Calculated properties

[HSE06] MgMnP (P4/nmm), Ag on the Mg site (Ag_Mg), sublattice concentration 1/8: mean density of states in a window of roughly ±0.4 eV centred on E_F = 0.167 states/eV per atom, spin polarization around the Fermi energy = -86.73 %, cell spin magnetic moment = 33 Bohr magnetons, maximum atom-resolved spin moment = 4.129 Bohr magnetons
[PBEsol] BaCoSi₂ (Pmmn), Ca on the Ba site (Ca_Ba), sublattice concentration 1/8: mean density of states in a window of roughly ±0.4 eV centred on E_F = 0.542 states/eV per atom
[rVV10] W₂TiMoTe₈ (P3m1), Ta on the W site (Ta_W) (site 1 of 2), sublattice concentration 1/6: mean density of states in a window of roughly ±0.4 eV centred on E_F = 0.407 states/eV per atom
[HSEsol] Mn₂Fe₄PdNi₅ (P2/m): mean density of states in a window of roughly ±0.4 eV centred on E_F = 0.424 states/eV per atom, spin polarization around the Fermi energy = -46.41 %, maximum atom-resolved spin moment = 3.815 Bohr magnetons
[HSE06] Co2Al5 (P63/mmc) (remark: doubtful: the average over energy may be far from the value at the Fermi level itself, and can even change the other way): mean density of states in a window of roughly ±0.4 eV centred on E_F = 0.150 states/eV per atom
[r²SCAN] Zr₅MnSb₃ (P6₃/mcm): mean density of states in a window of roughly ±0.4 eV centred on E_F = 0.676 states/eV per atom, spin polarization around the Fermi energy = -8.28 %, maximum atom-resolved spin moment = 3.557 Bohr magnetons
[HSEsol] Mo3Ir (Pm-3n): mean density of states in a window of roughly ±0.4 eV centred on E_F = 0.867 states/eV per atom
[r²SCAN] BaAu₂Bi₄ (P4₂/mnm): mean density of states in a window of roughly ±0.4 eV centred on E_F = 0.428 states/eV per atom